[r²SCAN] Cr2CoIr8 (space group C2/m, no. 12): Co-site field-gradient asymmetry parameter = 0.37
[r²SCAN] La2Au2Zn (space group P4/mbm, no. 127): La-site field-gradient asymmetry parameter = 0.07, principal EFG component Vzz at the Au site = 22.2 ×10²¹ V/m², Au-site field-gradient asymmetry parameter = 0.17
[r²SCAN] La2CoPt3Si4 (space group P-4m2, no. 115): La-site field-gradient asymmetry parameter = 0.11
[r²SCAN] Co2Rh4Ir5 (space group C2/m): Co-site field-gradient asymmetry parameter = 0.19
[r²SCAN+rVV10] Y2Te (space group C2/m, no. 12): Te-site field-gradient asymmetry parameter = 0.23
[r²SCAN] HfAgAu6 (space group C2/m, no. 12): Hf-site field-gradient asymmetry parameter = 0.68
[r²SCAN] Ba8RhPt2Ag (space group P2/m, no. 10): Rh-site field-gradient asymmetry parameter = 0.09, principal EFG component Vzz at the Pt site = -5.66 ×10²¹ V/m², Pt-site field-gradient asymmetry parameter = 0.79
[r²SCAN] CaIrGeSi2 (space group I4mm, no. 107): Si-site field-gradient asymmetry parameter = 0.13
[r²SCAN+rVV10] CaLaBi (space group I4/mmm, no. 139): La-site field-gradient asymmetry parameter = 0.00
[r²SCAN] MgCu5Au6 (space group Immm, no. 71): Mg-site field-gradient asymmetry parameter = 0.03
[r²SCAN+rVV10] NiIr2Se5 (space group Cmcm, no. 63): Ni-site field-gradient asymmetry parameter = 0.28, principal EFG component Vzz at the Ir site = 10.5 ×10²¹ V/m², Ir-site field-gradient asymmetry parameter = 0.01
[r²SCAN] YHf3Ir2 (space group Pmc21, no. 26): Y-site field-gradient asymmetry parameter = 0.40
[r²SCAN+rVV10] RbLaHgTe3 (space group Cmcm): Rb-site field-gradient asymmetry parameter = 0.23, La-site field-gradient asymmetry parameter = 0.14
[r²SCAN] Sc3HfIr2 (space group Pmc21, no. 26): Hf-site field-gradient asymmetry parameter = 0.50
[r²SCAN+rVV10] C10H8Au2Br6N2 (space group C2/c, no. 15): N-site field-gradient asymmetry parameter = 0.90
[r²SCAN] CoRh2Pt8 (space group C2/m, no. 12): Co-site field-gradient asymmetry parameter = 0.39, Rh-site field-gradient asymmetry parameter = 0.02